According to HISS, AsO6PSn [#149] (remark: without LO-TO splitting) has a top zone-centre optical mode of 851 1/cm.